Simulation summary

GGA-PBE run on Ti2SiGe (space group Pmmm), In substituting for Si, 1 in 8 finished: substitution energy = 1.13 eV
GGA-PBEsol run on trigonal Hg2CdSeTe2 (space group P3m1, trigonal), substitutional Cl on the Se site (Cl_Se), 1 in 4 finished: substitution energy = -0.15 eV
GGA-PBEsol run on tetragonal BeLiAs (space group P4/nmm, tetragonal), substitutional P on the As site (P_As), 1 in 8 finished: substitution energy = -0.29 eV
GGA-PBEsol run on orthorhombic AlGa2As3 (space group Imm2, orthorhombic), substitutional Hg on the Ga site (Hg_Ga), 1 in 10 finished: substitution energy = 1.46 eV
AM05 run on MoWO4, substitutional Nb on the Mo site (Nb_Mo) in a sheet, 1 in 6 finished: substitution energy = -1.27 eV
MACE-MPA-0 (machine-learned potential) run on Ti4C3N (space group R-3m), P substituting for N, 1 in 4 finished: substitution energy = 2.81 eV
GGA-PBEsol run on tetragonal CdAl2Se4 (cadmium aluminum selenide) (space group I41/amd, tetragonal), substitutional Ag on the Cd site (Ag_Cd), 1 in 4 finished: substitution energy = 1.41 eV
LAK run on orthorhombic AgCuS (copper silver sulfide) (space group Pnma, orthorhombic), substitutional Se on the S site (Se_S), 1 in 8 (remark: doubtful: it includes the strain energy of another functional's geometry) finished: substitution energy = 0.34 eV
r2SCAN meta-GGA run on Rb5CuSe3 (space group P31m), Sb substituting for Se, 1 in 9 finished: substitution energy = 2.33 eV
DFT-LDA run on tetragonal ScBS3 (space group I-4m2, tetragonal), substitutional Be on the B site (Be_B), 1 in 5 (remark: doubtful: it includes the strain energy of another functional's geometry) finished: substitution energy = -1.23 eV
vdW-DF2 run on LiF (space group Fm-3m), H substituting for F, 1 in 27 finished: substitution energy = 5.57 eV
GGA-PBE run on 4H-germanium, Al substitutional (Al_Ge) (site 1 of 2), 1 in 32 finished: substitution energy = 0.22 eV
MACE-MPA-0 (machine-learned potential) run on rhombohedral ZnSiO3 (zinc metasilicate) (space group R32, rhombohedral), substitutional Ga on the Si site (Ga_Si), 1 in 8 finished: substitution energy = 2.37 eV
GGA-PBEsol run on monoclinic Ge4SSeTe2 (space group Pm, monoclinic), substitutional As on the Se site (As_Se), 1 in 4 finished: substitution energy = 0.66 eV
MACE-MPA-0 (machine-learned potential) run on rhombohedral ZnCuSe2 (space group R3m, rhombohedral), substitutional In on the Cu site (In_Cu), 1 in 7 finished: substitution energy = -1.47 eV
rev-vdW-DF2 run on monoclinic NbInSe2Te2 (space group P2/m, monoclinic), substitutional Cl on the Te site (Cl_Te), 1 in 8 (remark: doubtful: it includes the strain energy of another functional's geometry) finished: substitution energy = -1.45 eV